Simulation summary

Compound & System & Method & Remark & Energy of the reversed state relative to the start, with the dopants left in place [meV per formula unit] & Spontaneous polarization (half the charge switched along c) [μC/cm²] \\
\hline
polar Pca2₁ phase of ZrO$_{2}$ with 6.25 cat.% Lu and compensating vacancies on 1.56% of O sites & (001)-oriented film at +2% epitaxial strain, biaxial, one Zr$_{30}$Lu$_{2}$O$_{63}$ special quasirandom structure, uniform switching in which polar layers become spacers and vice versa & DFT-PBEsol & not checked against measurements & 8.0 & 42.2 \\
polar orthorhombic (Pca21) HfO$_{2}$ with Ce on 12.5% of the cation sites & (111)-oriented film at 0% epitaxial strain, biaxial, one Hf$_{28}$Ce$_{4}$O$_{64}$ special quasirandom structure, uniform switching in which polar layers become spacers and vice versa & DFT-PBEsol & not checked against measurements & 5.6 & 48.5 \\